At the r2SCAN level, Ti3RhS6 (R-3) shows an unscreened free-carrier plasma energy ħω_p of 2.60 eV, an unscreened plasma energy (minimum over polarisation directions) of 2.48 eV, a lowest plasmon excitation energy of 21.55 eV, a solar absorptance at zero transmittance of 56 %, a visible light transmittance of a 10 nm film of 43 % and a spectral width of the hyperbolic regime of 0.00 eV.

According to r2SCAN, Sn2Pd6Ge (P-62m) has an unscreened free-carrier plasma energy ħω_p of 4.87 eV, an unscreened plasma energy (minimum over polarisation directions) of 4.54 eV, a lowest plasmon excitation energy of 14.12 eV, a solar absorptance at zero transmittance of 42 %, a visible light transmittance of a 10 nm film of 18 % and a spectral width of the hyperbolic regime of 0.00 eV.

According to r2SCAN, SrPtIn4 (Cmcm) has an unscreened free-carrier plasma energy ħω_p of 4.83 eV, an unscreened plasma energy (minimum over polarisation directions) of 3.92 eV, a lowest plasmon excitation energy of 11.42 eV, a Q_LSP (−ε′/ε″) at 633 nm of 0.63, a solar absorptance at zero transmittance of 31 % and a visible light transmittance of a 10 nm film of 24 %.

At the r2SCAN level, GaCuIrTi (F-43m) shows an unscreened free-carrier plasma energy ħω_p of 4.01 eV, a lowest plasmon excitation energy of 15.97 eV, a solar absorptance at zero transmittance of 50 %, a visible light transmittance of a 10 nm film of 21 % and a mean interband ε″ (800–2500 nm) of 11.

At the r2SCAN level, Zr6PtAl2 (P-62m) shows an unscreened free-carrier plasma energy ħω_p of 3.85 eV, an unscreened plasma energy (minimum over polarisation directions) of 2.43 eV, a lowest plasmon excitation energy of 15.57 eV, a solar absorptance at zero transmittance of 43 %, a visible light transmittance of a 10 nm film of 20 % and a spectral width of the hyperbolic regime of 0.00 eV.

According to r2SCAN, Al3MgCa (I-4m2) has an unscreened free-carrier plasma energy ħω_p of 4.37 eV, an unscreened plasma energy (minimum over polarisation directions) of 3.00 eV, a lowest plasmon excitation energy of 12.78 eV, a solar absorptance at zero transmittance of 40 %, a visible light transmittance of a 10 nm film of 15 % and a spectral width of the hyperbolic regime of 0.11 eV.

According to r2SCAN, InHfCo2 (P4/mmm) has an unscreened free-carrier plasma energy ħω_p of 3.45 eV, an unscreened plasma energy (minimum over polarisation directions) of 1.84 eV, a lowest plasmon excitation energy of 12.90 eV, a solar absorptance at zero transmittance of 50 %, a visible light transmittance of a 10 nm film of 21 % and a spectral width of the hyperbolic regime of 0.21 eV.

According to r2SCAN, Ir2B (Fdd2) has an unscreened free-carrier plasma energy ħω_p of 3.03 eV, an unscreened plasma energy (minimum over polarisation directions) of 2.76 eV, a Q_LSP (−ε′/ε″) at 633 nm of 0.00, a solar absorptance at zero transmittance of 38 %, a visible light transmittance of a 10 nm film of 20 % and a spectral width of the hyperbolic regime of 0.00 eV.

According to r2SCAN, Co2MgB6 (Immm) has an unscreened free-carrier plasma energy ħω_p of 1.71 eV, an unscreened plasma energy (minimum over polarisation directions) of 1.30 eV, a lowest plasmon excitation energy of 22.64 eV, a Q_LSP (−ε′/ε″) at 633 nm of 0.07, a solar absorptance at zero transmittance of 50 % and a visible light transmittance of a 10 nm film of 31 %.

At the r2SCAN level, BaSr3Al8 (P3m1) shows an unscreened free-carrier plasma energy ħω_p of 4.16 eV, an unscreened plasma energy (minimum over polarisation directions) of 3.61 eV, a lowest plasmon excitation energy of 11.91 eV, a Q_LSP (−ε′/ε″) at 633 nm of 0.36, a solar absorptance at zero transmittance of 35 % and a visible light transmittance of a 10 nm film of 27 %.

According to r2SCAN+rVV10, Bi3Mg3Ca (R-3) has an unscreened free-carrier plasma energy ħω_p of 2.41 eV, an unscreened plasma energy (minimum over polarisation directions) of 2.25 eV, a lowest plasmon excitation energy of 12.44 eV, a solar absorptance at zero transmittance of 67 %, a visible light transmittance of a 10 nm film of 70 % and a spectral width of the hyperbolic regime of 0.00 eV.

According to r2SCAN+rVV10, RhLa4PSe2 (P2/m) has an unscreened free-carrier plasma energy ħω_p of 2.23 eV, an unscreened plasma energy (minimum over polarisation directions) of 1.43 eV, a lowest plasmon excitation energy of 11.69 eV, a solar absorptance at zero transmittance of 65 %, a visible light transmittance of a 10 nm film of 44 % and a spectral width of the hyperbolic regime of 0.00 eV.

According to r2SCAN, La2Pt2SbP (P3m1) has an unscreened free-carrier plasma energy ħω_p of 2.39 eV, an unscreened plasma energy (minimum over polarisation directions) of 1.19 eV, a lowest plasmon excitation energy of 13.43 eV, a solar absorptance at zero transmittance of 55 %, a visible light transmittance of a 10 nm film of 34 % and a spectral width of the hyperbolic regime of 0.00 eV.

According to r2SCAN, PdYAsO (P4/nmm) has an unscreened free-carrier plasma energy ħω_p of 4.03 eV, an unscreened plasma energy (minimum over polarisation directions) of 0.62 eV, a lowest plasmon excitation energy of 1.82 eV, a width of the transparent region above the plasmon frequency of 0.31 eV, a solar absorptance at zero transmittance of 54 % and a visible light transmittance of a 10 nm film of 63 %.

According to r2SCAN, Mg5AgSn4 (P4/mmm) has an unscreened free-carrier plasma energy ħω_p of 8.38 eV, an unscreened plasma energy (minimum over polarisation directions) of 5.89 eV, a lowest plasmon excitation energy of 12.51 eV, a Q_LSP (−ε′/ε″) at 633 nm of 1.4, a solar absorptance at zero transmittance of 16 % and a visible light transmittance of a 10 nm film of 21 %.

According to r2SCAN, ZnNb3C2 (P63/mmc) has an unscreened free-carrier plasma energy ħω_p of 3.18 eV, an unscreened plasma energy (minimum over polarisation directions) of 2.57 eV, a lowest plasmon excitation energy of 18.05 eV, a solar absorptance at zero transmittance of 42 %, a visible light transmittance of a 10 nm film of 19 % and a spectral width of the hyperbolic regime of 0.00 eV.

According to r2SCAN, AgY2 (Cmcm) has an unscreened free-carrier plasma energy ħω_p of 3.22 eV, an unscreened plasma energy (minimum over polarisation directions) of 2.30 eV, a lowest plasmon excitation energy of 11.23 eV, a Q_LSP (−ε′/ε″) at 633 nm of 0.11, a solar absorptance at zero transmittance of 42 % and a visible light transmittance of a 10 nm film of 31 %.

According to r2SCAN, PtMg8 (I4/mmm) has an unscreened free-carrier plasma energy ħω_p of 6.02 eV, an unscreened plasma energy (minimum over polarisation directions) of 5.76 eV, a lowest plasmon excitation energy of 11.55 eV, a Q_LSP (−ε′/ε″) at 633 nm of 1.2, a solar absorptance at zero transmittance of 20 % and a visible light transmittance of a 10 nm film of 19 %.

At the r2SCAN level, Sn2GaIn4 (R-3m) shows an unscreened free-carrier plasma energy ħω_p of 6.97 eV, an unscreened plasma energy (minimum over polarisation directions) of 6.46 eV, a lowest plasmon excitation energy of 11.92 eV, a Q_LSP (−ε′/ε″) at 633 nm of 1.3, a solar absorptance at zero transmittance of 18 % and a visible light transmittance of a 10 nm film of 16 %.

At the r2SCAN level, MgAu7Al2 (I4/mmm) shows an unscreened free-carrier plasma energy ħω_p of 7.35 eV, an unscreened plasma energy (minimum over polarisation directions) of 6.90 eV, a Q_LSP (−ε′/ε″) at 633 nm of 1.8, a solar absorptance at zero transmittance of 18 %, a visible light transmittance of a 10 nm film of 28 % and a spectral width of the hyperbolic regime of 0.00 eV.

According to r2SCAN, Sn8MgSr2 (P4/mmm) has an unscreened free-carrier plasma energy ħω_p of 5.77 eV, an unscreened plasma energy (minimum over polarisation directions) of 5.65 eV, a lowest plasmon excitation energy of 12.81 eV, a Q_LSP (−ε′/ε″) at 633 nm of 1.5, a solar absorptance at zero transmittance of 19 % and a visible light transmittance of a 10 nm film of 23 %.

According to r2SCAN, Ni7Si8 (P2/m) has an unscreened free-carrier plasma energy ħω_p of 4.32 eV, an unscreened plasma energy (minimum over polarisation directions) of 2.48 eV, a lowest plasmon excitation energy of 20.71 eV, a solar absorptance at zero transmittance of 44 %, a visible light transmittance of a 10 nm film of 25 % and a spectral width of the hyperbolic regime of 0.00 eV.

According to r2SCAN, strontium monofluoride (Fddd) has an unscreened free-carrier plasma energy ħω_p of 1.60 eV, an unscreened plasma energy (minimum over polarisation directions) of 1.31 eV, a lowest plasmon excitation energy of 2.89 eV, a width of the transparent region above the plasmon frequency of 0.96 eV, a Q_LSP (−ε′/ε″) at 633 nm of 1.1 and a solar absorptance at zero transmittance of 50 %.

According to r2SCAN, Cu3Ni2Sr (P6/mmm) has an unscreened free-carrier plasma energy ħω_p of 4.33 eV, a Q_LSP (−ε′/ε″) at 633 nm of 0.31, a solar absorptance at zero transmittance of 40 %, a visible light transmittance of a 10 nm film of 30 %, a spectral width of the hyperbolic regime of 0.00 eV and a mean interband ε″ (800–2500 nm) of 34.

According to r2SCAN, Ga3Pt4YSr2 (P-4m2) has an unscreened free-carrier plasma energy ħω_p of 3.66 eV, an unscreened plasma energy (minimum over polarisation directions) of 2.37 eV, a lowest plasmon excitation energy of 12.96 eV, a Q_LSP (−ε′/ε″) at 633 nm of 0.53, a solar absorptance at zero transmittance of 42 % and a visible light transmittance of a 10 nm film of 40 %.

At the r2SCAN level, Ga4Ir3Ca (P4/mmm) shows an unscreened free-carrier plasma energy ħω_p of 4.64 eV, an unscreened plasma energy (minimum over polarisation directions) of 4.24 eV, a lowest plasmon excitation energy of 14.82 eV, a Q_LSP (−ε′/ε″) at 633 nm of 0.26, a solar absorptance at zero transmittance of 37 % and a visible light transmittance of a 10 nm film of 25 %.

According to r2SCAN, Rh3Mg2Ce (P-3m1) has an unscreened free-carrier plasma energy ħω_p of 3.81 eV, a lowest plasmon excitation energy of 13.85 eV, a solar absorptance at zero transmittance of 41 %, a visible light transmittance of a 10 nm film of 20 %, a spectral width of the hyperbolic regime of 0.00 eV and a mean interband ε″ (800–2500 nm) of 42.

At the r2SCAN level, GaNbZr2 (P4/mmm) shows an unscreened free-carrier plasma energy ħω_p of 4.56 eV, an unscreened plasma energy (minimum over polarisation directions) of 3.11 eV, a lowest plasmon excitation energy of 17.39 eV, a solar absorptance at zero transmittance of 41 %, a visible light transmittance of a 10 nm film of 22 % and a spectral width of the hyperbolic regime of 0.00 eV.

According to r2SCAN, Zn2Pd5P (Pbam) has an unscreened free-carrier plasma energy ħω_p of 3.42 eV, an unscreened plasma energy (minimum over polarisation directions) of 2.71 eV, a Q_LSP (−ε′/ε″) at 633 nm of 0.25, a solar absorptance at zero transmittance of 40 %, a visible light transmittance of a 10 nm film of 24 % and a spectral width of the hyperbolic regime of 0.00 eV.

At the r2SCAN level, Cu5PdSi2 (Immm) shows an unscreened free-carrier plasma energy ħω_p of 6.20 eV, an unscreened plasma energy (minimum over polarisation directions) of 5.65 eV, a lowest plasmon excitation energy of 17.20 eV, a Q_LSP (−ε′/ε″) at 633 nm of 0.63, a solar absorptance at zero transmittance of 35 % and a visible light transmittance of a 10 nm film of 34 %.

According to r2SCAN, Zn17ZrSc (R3m) has an unscreened free-carrier plasma energy ħω_p of 3.93 eV, an unscreened plasma energy (minimum over polarisation directions) of 3.85 eV, a lowest plasmon excitation energy of 13.02 eV, a solar absorptance at zero transmittance of 39 %, a visible light transmittance of a 10 nm film of 16 % and a spectral width of the hyperbolic regime of 0.00 eV.

According to r2SCAN, RuRh2PtGa4 (R-3m) has an unscreened free-carrier plasma energy ħω_p of 4.64 eV, an unscreened plasma energy (minimum over polarisation directions) of 3.94 eV, a lowest plasmon excitation energy of 19.60 eV, a solar absorptance at zero transmittance of 46 %, a visible light transmittance of a 10 nm film of 26 % and a spectral width of the hyperbolic regime of 0.00 eV.